Calculated properties

We ran PBEsol on the (001) surface of orthorhombic CaZrO3 (Pnma) (8.3 Å film) and found that its surface energy per unit area is 1.26 J m⁻².
We ran r²SCAN on a RbVBr3(10-10) slab (P6_3/mmc, hexagonal) (t_film = 6.3 Å) and found that its surface energy per unit area is 0.10 J m⁻².
When the (110) surface of NiAs-type IrSn (P63/mmc) (10.4 Å film) is calculated with PBEsol+SOC (remark: doubtful: it includes the strain energy of another functional's geometry), the surface energy per unit area is 1.35 J m⁻².
We ran PET-MAD-S 1.6+D3(BJ) (machine-learned potential) on an ordered Cd0.4Zn0.6Se(100) slab (I-4m2, tetragonal) (t_film = 8.2 Å) and found that its surface energy per unit area is 0.52 J m⁻².
We ran r2SCAN+rVV10 on the (11-20) facet of KN3 (potassium azide) (R-3m, rhombohedral) (t_film = 6.2 Å) (remark: doubtful: it includes the strain energy of another functional's geometry) and found that its surface energy per unit area is 0.23 J m⁻².
When the (110) surface of Ca2ScPd3 (P4/mmm) (9.5 Å film) is calculated with r2SCAN+SOC, the surface energy per unit area is 0.86 J m⁻².
When a Ge4C(110) slab (C2/m, monoclinic) (t_film = 3.6 Å) is calculated with r²SCAN, the surface energy per unit area is 0.77 J m⁻².
We ran r²SCAN on a Co2PtAl3(101) slab (P4/mmm, tetragonal) (t_film = 10.7 Å) and found that its surface energy per unit area is 2.47 J m⁻².
When a BaCuPS4(100) slab (I-4, tetragonal) (t_film = 16.9 Å) is calculated with r2SCAN+SOC (remark: doubtful: it includes the strain energy of another functional's geometry), the surface energy per unit area is 0.18 J m⁻².
When a NaSrAs(110) slab (F-43m, cubic) (t_film = 15.1 Å) is calculated with rVV10 (remark: doubtful: it includes the strain energy of another functional's geometry), the surface energy per unit area is 0.63 J m⁻².
We ran LDA on the (10-10) facet of CdCN2 (cadmium cyanamide) (R-3m, rhombohedral) (t_film = 5.1 Å) and found that its surface energy per unit area is 1.12 J m⁻².
We ran Stillinger-Weber (force field) on the (010) surface of Hg2Zn3S4Se (Cm) (7.9 Å film) and found that its surface energy per unit area is 0.90 J m⁻².
We ran HSE06 on the (110) surface of ScPd2Pb (Fm-3m) (7.0 Å film) (remark: doubtful: it includes the strain energy of another functional's geometry) and found that its surface energy per unit area is 1.07 J m⁻².
When a Co2PdNi4(11-20) slab (R-3m, rhombohedral) (t_film = 3.8 Å) is calculated with MACE-MPA-0 (machine-learned potential), the surface energy per unit area is 2.11 J m⁻².
We ran WC on a Ca3Cu2O5(010) slab (Immm, orthorhombic) (t_film = 3.8 Å) (remark: doubtful: it includes the strain energy of another functional's geometry) and found that its surface energy per unit area is 1.37 J m⁻².
When an YbPdZn(001) slab (Pnma, orthorhombic) (t_film = 3.9 Å) is calculated with N12 (remark: doubtful: it includes the strain energy of another functional's geometry), the surface energy per unit area is 1.08 J m⁻².